Calculated properties

Q: What does PBE0-D3(BJ) on r²SCAN+rVV10 geometries give for one NH3 molecule in a-BN with sp² hybridization (bottleneck of one cell, ring = 9 B + 9 N, d(bottleneck center–nearest atom) = 2.48 Å in the unperturbed host, guest–host d_min = 1.96 Å for H···N) (remark: not checked against measurements; the glass is a bond-switching model; for the intact gas, which may also react with the glass; the barrier is only a lower bound for its path; one of the path's saddles is unconfirmed, so the barrier may be too low; a lower path may be missing; counted from a lower form of the glass)?
A: The migration barrier from the lowest-energy site to the highest saddle point on the most favorable path through the glass is 3.88 eV.

Task: estimate the harmonic transition-state theory on optB88-vdW//rev-vdW-DF2 result for the reaction Ru(hfac)(CO)2* → Ru(hfac)(CO)* + CO* on Ru(0001) (hfac: hexafluoroacetylacetonate) (remark: the same calculation in rev-vdW-DF2 missed its lab check on barriers).
Answer: decadic logarithm of the forward rate coefficient in s⁻¹ at 200 °C 7.8, decadic logarithm of the forward rate coefficient in s⁻¹ at 300 °C 8.8, decadic logarithm of the forward rate coefficient in s⁻¹ at 400 °C 9.5 and log10 kb (s⁻¹ per site, unit coverages) at 300 °C 8.2

Q: What does LAK on r²SCAN geometries give for an O atom (bonded to 2 Ga and 2 Zn; to 2 Ga and 1 Zn without the defect; 2.86 Å from the defect) at an O vacancy (charge 0; the missing O was bonded to 1 In, 1 Ga and 2 Zn; nearest metals Ga at 1.4 Å, Zn at 1.4 Å, In at 2.5 Å, Zn at 2.7 Å and Zn at 3.4 Å) in amorphous indium gallium zinc oxide with an atomic ratio of In:Ga:Zn = 1:3:2 (remark: such values missed their lab check; a learned potential made the glass)?
A: The ¹⁷O C_Q is 3.99 MHz.

Q: What does RPBE ΔSCF on r²SCAN+rVV10 geometries give for a surface Si atom (bonded to 4 Ni and Si, and to F of the adsorbate; 0.2 Å above the adsorbate-free surface's top heavy atom) beside reacted SiF2 (split into FSi (on Ni and Si) and F (on Si)) on bare, unpassivated NiSi(010) (space group No. 62, Pnma setting, b shortest) (surface concentration Γ = 0.89 nm⁻²) (remark: its lab check passed, but had no case like this; the thin slab distorts; the surface is metastable, as it has a lower form; other products may be lower)?
A: The Si 2p3/2 binding energy (referenced to the Fermi level, calibrated to one measured line) is 100.20 eV and the Si 2p3/2 CLS relative to the substrate component is 0.52 eV.

Task: estimate the transition-state theory on optB88-vdW//r²SCAN+rVV10 result for the reaction [C3H8N]* + Hf(NMe2)4 → NMe2* + [C3H8N]Hf(NMe2)3* (Hf(NMe2)4 = tetrakis(dimethylamido)hafnium) at a full inhibitor layer of trimethylamine (bound by NMe3 → C3H8N* + ½ H2; 3.4 per nm²) on bare W(110) slab (surface cell area 1.48 nm², p = 10 Pa) (remark: not checked against measurements; a structure isn't fully relaxed; from a constrained structure, not a true saddle; with estimated vibrations).
Answer: log10(k/s⁻¹) from the adsorbed state at 250 °C -15.3

Q: What does ωB97X-D3(BJ) give for gaseous WEtCl5 (name: pentachloro(ethyl)tungsten)?
A: The Hirshfeld atomic charge of W is 0.56 e, the charge on the ethyl moiety from Hirshfeld population analysis is -0.01 e, the lowest Cl Hirshfeld atomic charge is -0.16 e and the highest Hirshfeld charge on any Cl atom is -0.09 e.

Q: What does rev-vdW-DF2 on r²SCAN+rVV10 geometries give for Sn single atom + V_S(top) + V_S(bottom), nearest pair, in free-standing 1T-TiS2 monolayer (remark: not checked against measurements; the empty opening is metastable)?
A: The ΔE‡ for passage through the sheet, relative to the landing site is 1.45 eV and the barrier to cross the sheet from its most stable binding site is 1.59 eV.

Task: estimate the HSE06 on r²SCAN geometries result for an In atom (bonded to 5 O; 2.83 Å from the defect) at interstitial H (charge -1; as a hydroxyl; nearest metals In at 2.5 Å, Zn at 2.7 Å, In at 2.7 Å, In at 2.8 Å and Zn at 3.1 Å) in amorphous In-Ga-Zn oxide (In:Ga:Zn = 3:1:1) (remark: such values missed their lab check, which had only other elements; a learned potential made the glass; it may ionize in a larger cell; metals trap two of the electrons, and in HSE06 such forms are almost never as stable as charge +1).
Answer: ¹¹⁵In nuclear quadrupole coupling constant (C_Q) -273 MHz

Task: estimate the CCSD(T)//ωB97X-D3(BJ) result for the gas-phase dissociative ionization e⁻ + AlMe(NEt2) → AlMe⁺ + NEt2 + 2 e⁻ (remark: not checked against measurements).
Answer: thermochemical threshold at 0 K 10.21 eV

Q: What does ωB97X-D3(BJ) give for gaseous TaCl4⁻ (triplet, anion of: tantalum tetrachloride) (remark: a ground state's spin is unsure)?
A: The Hirshfeld atomic charge of Ta is 0.31 e, the Hirshfeld (stockholder) charge of each Cl atom is -0.33 e, the Ta Hirshfeld spin population is 1.58 and the Hirshfeld atomic spin population of each Cl is 0.11.

Q: What does r²SCAN-D4/SMD//B3LYP-D4 with no outer waters give for the aqueous conversion of [Ta(C3H2O4)(C3H3O4)(OH)2(H2O)] (distorted octahedral, singlet, ligand bound by 3 carboxyl O, protonated at carboxyl O) to [Ta(C3H2O4)2(OH)(H2O)] (octahedral, singlet, ligand bound by 4 carboxyl O) (balanced by liquid water; ligand, in any protonation state: malonate) (remark: not checked against measurements)?
A: The standard free energy change ΔG° at 25 °C is 0.4 kJ/mol.

Task: estimate the r²SCAN+rVV10//rev-vdW-DF2 result for Mo–ring bond cleavage in Mo(cyclo[CCHCHCHCH])(CH2CHCH2)(CO)2* on Mo(321) to give adsorbed Mo(CH2CHCH2)(CO)2 and adsorbed cyclo[CCHCHCHCH] (remark: the same calculation in rev-vdW-DF2 missed its lab check; the saddle has no imaginary mode on a rigid slab).
Answer: ETS − EIS, with the adsorbed reactant as initial state 0.79 eV

Q: What does DFT-r2SCAN give for the lithium niobium oxide LiNbO3 in No. 161 (LiNbO3-type phase, compressed in the [2-1-10] direction under uniaxial stress conditions)?
A: The compressive load per unit instantaneous area at 0.8% axial shortening is 1.39 GPa, the compressive load per unit instantaneous area at 2% axial shortening is 3.63 GPa, the compressive load per unit instantaneous area at 4% axial shortening is 7.41 GPa, the compressive load per unit instantaneous area at 6% axial shortening is 11.2 GPa, the compressive load per unit instantaneous area at 8% axial shortening is 14.7 GPa and the compressive load per unit instantaneous area at 10% axial shortening is 17.8 GPa.

Q: What does harmonic transition-state theory on RPBE//rev-vdW-DF2 give for the elementary step N2* → 2N* on the Cu(111) surface?
A: The decadic logarithm of the forward rate coefficient in s⁻¹ at 200 °C is -38.3, the decadic logarithm of the forward rate coefficient in s⁻¹ at 300 °C is -30.1, the decadic logarithm of the forward rate coefficient in s⁻¹ at 400 °C is -24.2, the log10 kb (s⁻¹ per site, unit coverages) at 300 °C is 3.6 and the log10 of the reaction probability per gas-surface collision at 300 °C is -43.7.

Q: What does r²SCAN + Boltzmann transport with a constant mean free path give for YPtIn intermetallic in No. 189 (r2SCAN lattice parameters and atomic positions) (remark: this method missed its lab check; so anisotropic that a polycrystal's value can lie far from the mean)?
A: The ordinary low-field Hall coefficient RH for B ∥ a at 295 K (negative for electrons) is 2.44 ×10⁻¹⁰ m³/C, the ordinary Hall coefficient R0 in the low-field limit (T = 295 K, H ∥ c, negative for electrons) is 9.91 ×10⁻¹⁰ m³/C and the direction-averaged ordinary low-field Hall coefficient RH at 295 K (negative for electrons) is 4.93 ×10⁻¹⁰ m³/C.

Task: estimate the PBE0-D3(BJ) result for the gas-phase reaction FeI2 → FeI + I (remark: a ground state's spin is unsure).
Answer: bond-breaking enthalpy at 298 K 332.1 kJ/mol and molar reaction entropy Δ_rS_m at 298 K and 1 bar 123 J/(mol K)

Task: estimate the ωB97M-V//ωB97X-D3(BJ) result for the gas-phase dissociative ionization e⁻ + TaCl5(py) → TaCl5 + pyridine⁺ + 2 e⁻ (py: pyridine) (remark: not checked against measurements).
Answer: thermochemical threshold at 0 K 10.43 eV

Q: What does DD-r²SCAN give for the tin-vacancy pair (SnIn–VGa) in indium gallium zinc oxide InGaZnO4 in No. 10 (ordered cation arrangement, most stable geometry at each charge q) (remark: its two charges lie on unlike sites or axes; not checked against measurements)?
A: The trap level Et − Ev (1-/2-) is 2.00 eV, the ∂(ε(-1/-2) − E_VBM)/∂P is -3 meV/GPa and the pressure coefficient of the (-1/-2) transition level relative to the conduction band, as depth below the CBM is 26 meV/GPa.

Q: What does DFT-r2SCAN give for an O atom (bonded to 1 In, 2 Ga and 1 Zn; 3.56 Å from the defect) at an O vacancy holding two H (charge +2; as one H on metal and a hydroxyl; the missing O was bonded to 1 In and 3 Zn; nearest metals Zn at 1.9 Å, Zn at 2.0 Å, Zn at 2.4 Å, In at 2.6 Å and Ga at 3.1 Å) in amorphous indium gallium zinc oxide with an atomic ratio of In:Ga:Zn = 1:1:4 (remark: not checked against measurements; a learned potential made the glass; without the cell's charged background, about 0.2 eV higher per unit of positive charge; with the core hole its sign may differ)?
A: The initial-state ΔBE(O 1s) vs. the O mean in the defect-free film is 0.65 eV and the initial-state O 1s core-level binding energy shift relative to the same atom in the defect-free structure is 0.01 eV.

Task: estimate the r²SCAN+rVV10 result for the reaction AsH3(g) + CH3* → AsH2* + CH4(g) (exchange with a surface group; the molecule's H atom bonds to the surface group's C atom, and the rest of the molecule stays on the surface) at a surface In atom on otherwise bare InP(001)(2×4) mixed-dimer surface (with an H-terminated P neighbour, 2.77 nm² supercell).
Answer: Bader charge of the reacting In atom at the transition state 0.59 e, Bader charge of the reacting C atom at the transition state -0.38 e, Bader charge of the reacting As atom at the transition state 0.27 e and Bader charge of the reacting H atom at the transition state 0.12 e

Task: estimate the rev-vdW-DF2 result for a N(CH3)2 adlayer on the Si-terminated PtSi(011) surface (axes b < a < c) (A = 1.58 nm²) (remark: the surface itself rearranges; a forced packing, past saturation).
Answer: eΦ at an adsorbate coverage of 6.3 per nm² 3.22 eV, q_Bader per adsorbate (average, 6.3 nm⁻²) -0.75 e, eΦ at an adsorbate coverage of 7.6 per nm² 3.14 eV and q_Bader per adsorbate (average, 7.6 nm⁻²) -0.75 e

Task: estimate the DFT-r2SCAN result for wurtzite ZnO with Li on 8.33% of the cation sites and Al on 8.33% of the cation sites (stress-free, one quasi-random Zn40Li4Al4O48 cell) (remark: not checked against measurements).
Answer: longitudinal acoustic velocity along c (open circuit) 6.28 km/s

Task: estimate the ωB97M-V//ωB97X-D3(BJ) result for dissociative electron attachment to gas-phase SnH(OH)3 yielding Sn(OH)3⁻ + H (remark: not checked against measurements).
Answer: thermochemical threshold at 0 K 0.04 eV

Q: What does LAK on r²SCAN geometries give for 3C-SiC:B (F-43m, [B] = 1.8×10²¹ cm⁻³, 3.7% of C sites) (periodically repeated neutral dopants, lattice constants fixed at the undoped r2SCAN values, no SOC) (remark: not checked against measurements; its carriers are neither clearly free nor bound; the valence band edge is ill-defined)?
A: The theoretical mean energy of the in-gap dopant band (minority spin, VBM = 0) is 0.24 eV, the theoretical lower edge of the minority-spin impurity band in the gap relative to the VBM is -0.16 eV, the theoretical height of the minority-spin in-gap dopant band top above the VB edge is 0.54 eV, the electron filling of the in-gap impurity band (minority spin) is 57 %, the weight of the minority-spin in-gap impurity states on the B site is 20 % and the degree of localisation of the minority-spin in-gap impurity band on the atoms neighbouring B is 20 %.

Q: What does DFT-PBEsol give for Pca2₁ Hf0.5Zr0.5O2 with Gd on 6.25% and Ta on 6.25% of the cation sites (σ = 0, single SQS configuration, Hf14Zr14Gd2Ta2O64) (remark: not checked against measurements)?
A: The lattice constant a is 5.252 Å, the cell parameter b is 5.051 Å and the c is 5.071 Å.

Task: estimate the r²SCAN ΔSCF result for an O atom (of a hydroxyl; neighbours In at 2.18 Å (which has 6 O), In at 2.21 Å (6 O); H at 0.980 Å; 0.98 Å from the defect) at interstitial H (charge -1; as a hydroxyl; nearest metals In at 2.3 Å, Zn at 2.4 Å, In at 2.6 Å, In at 2.7 Å and In at 3.4 Å) in amorphous indium gallium zinc oxide with an atomic ratio of In:Ga:Zn = 4:1:1 (remark: a learned potential made the glass; it may ionize in a larger cell; metals trap two of the electrons, and in HSE06 such forms are almost never as stable as charge +1; includes a lasting rearrangement of the glass; without the cell's charged background, about 0.2 eV higher per unit of positive charge).
Answer: oxygen 1s core-level binding energy minus its mean value in the film without defects 0.93 eV

Q: What does CCSD(T)//PBE0-D3(BJ) give for the gas-phase reaction Al(NH2)2(NMe2) → Al(NH2)2 + NMe2 (remark: not checked against measurements)?
A: The bond-breaking enthalpy at 298 K is 389.7 kJ/mol.

Q: What does r²SCAN+rVV10 give for the etch step *NH2 + *NH → *N + NH3(g) (NH3 forming from NH2 and a neighbouring NH; once the site has reacted with 3 HCl) on unpassivated TiN(100) surface (cell area 1.16 nm²) (remark: not checked against measurements; its electronic state is in doubt)?
A: The E_des of the gaseous product is 1.35 eV.

Task: estimate the DD-PBE0 on r²SCAN geometries result for an extra zinc atom in amorphous hydrogenated silicon carbide (a-SiC:H) with H content of 42% (EF = Eg/2 above the VBM) (remark: not checked against measurements; the glass is a bond-switching model; no lower charge was tried).
Answer: thermodynamically stable charge state 0.00 e

Task: estimate the DD-PBE0 result for Cl on O's site in amorphous Ga-Zn oxide (Ga:Zn = 2:1) (at an O site originally bonded to Ga at 1.84 Å, Ga at 1.86 Å, Ga at 1.87 Å) (remark: a learned potential made the glass; not checked against measurements; one site in one model).
Answer: reaction energy for filling the oxygen vacancy with ½Cl2 (charge state 0 → +1, Fermi level at the CBM, negative if favorable) -0.23 eV and reaction energy for filling the oxygen vacancy with ½Cl2 (charge state +2 → +1, Fermi level at the CBM, negative if favorable) -3.08 eV

Task: estimate the HSE06 ΔSCF on r²SCAN+rVV10 geometries result for a surface Hf atom (bonded to 6 O and 2 H, and to B of the adsorbate; 1.3 Å below the adsorbate-free surface's top heavy atom) beside reacted B2H6 (rearranged) on bare monoclinic HfO2(-111) (coverage 0.76 per nm²) (remark: its lab check passed, but had no case like this; its calibration, in a metal, may not carry over; other products may be lower; less sure for a transition metal in a compound).
Answer: Hf 4f7/2 XPS peak position on a binding-energy scale zeroed at the adsorbate-free surface's vacuum level and calibrated with one measured line 21.65 eV

Q: What does harmonic transition-state theory on rev-vdW-DF2 give for the reaction RhF6* + SiI3* → RhF5* + SiFI3* on Si-terminated MnP-type RhSi(011) (axes b < a < c) (remark: this method missed its lab check on barriers; only an estimate, as no saddle converged; a reactant or product has no intact minimum; further bonds break past the saddle)?
A: The log10 kb (s⁻¹ per site, unit coverages) at 300 °C is -2.2.